Computed values

- In5NSb4 (No. 160): r2SCAN density 5.726 g/cc, average nearest-neighbour interatomic distance 2.636 Å, lattice parameter a 4.441 Å, length of lattice vector c 54.75 Å, N-site bond length averaged over the 4 nearest neighbours 2.486 Å
- Mg3CdZn2Te6 (No. 8): HSE06 density 4.630 g/cc, average nearest-neighbour interatomic distance 2.722 Å, lattice parameter a 16.70 Å, b 4.488 Å, length of lattice vector c 10.74 Å, interaxial angle β in the conventional cell 105.5 degrees
- Cu2CdSnTe4 (P1): r2SCAN density 5.939 g/cc, average nearest-neighbour interatomic distance 2.626 Å, lattice parameter a 7.606 Å, b 7.633 Å, length of lattice vector c 8.852 Å [lab value: Cu2CdSnTe4 (monoclinic): density 6.14 g/cm³]
- CaYLi2Pb2 (P-3m1): r2SCAN density 6.157 g/cc, average nearest-neighbour interatomic distance 2.969 Å, lattice parameter a 4.810 Å, length of lattice vector c 7.501 Å, Pb-site bond length averaged over the 3 nearest neighbours 2.777 Å
- Mo4PtNi (No. 10): r2SCAN density 12.01 g/cc, average nearest-neighbour interatomic distance 2.605 Å, lattice parameter a 5.269 Å, b 4.155 Å, length of lattice vector c 8.227 Å, interaxial angle β in the conventional cell 101.8 degrees
- C8H18N2S4 (C2/m): r2SCAN+D3(BJ) density 1.310 g/cc, average nearest-neighbour interatomic distance 1.185 Å, lattice parameter a 14.46 Å, b 7.146 Å, length of lattice vector c 6.660 Å, interaxial angle β in the conventional cell 94.78 degrees
- AgBiTe2 (No. 166), relaxed from P-3m1: r2SCAN density 8.034 g/cc, average nearest-neighbour interatomic distance 3.060 Å, lattice parameter a 4.415 Å, length of lattice vector c 21.02 Å, minimum distance from Bi to any other atom 3.163 Å [lab value: AgBiTe2 (room-temperature phase, hexagonal): density 8.3 g/cm³ (298 K, not thermodynamically stable, X-ray)]
- Zr5Al2C3 (No. 166): r2SCAN density 5.476 g/cc, average nearest-neighbour interatomic distance 2.443 Å, lattice parameter a 3.330 Å, length of lattice vector c 51.74 Å, average Zr-site bond length (first coordination sphere) 2.316 Å
- OsPt6Ni (No. 123): PBEsol density 20.56 g/cc, average nearest-neighbour interatomic distance 2.719 Å, lattice parameter a 3.867 Å, length of lattice vector c 7.668 Å, Os-site bond length averaged over the 12 nearest neighbours 2.731 Å
- Co2Ni2Cu (R3m): PBEsol density 9.407 g/cc, average nearest-neighbour interatomic distance 2.440 Å, lattice parameter a 2.453 Å, length of lattice vector c 30.37 Å, Ni-site bond length averaged over the 12 nearest neighbours 2.456 Å
- SnPtSSe3 (No. 6): HSE06+D3 density 7.055 g/cc, average nearest-neighbour interatomic distance 2.480 Å, lattice parameter a 5.771 Å, b 3.714 Å, length of lattice vector c 6.403 Å, interaxial angle β in the conventional cell 91.70 degrees
- Ti3NbCo4 (No. 166): PBEsol density 7.610 g/cc, average nearest-neighbour interatomic distance 2.460 Å, lattice parameter a 4.101 Å, length of lattice vector c 21.22 Å, Nb-site bond length averaged over the 14 nearest neighbours 2.774 Å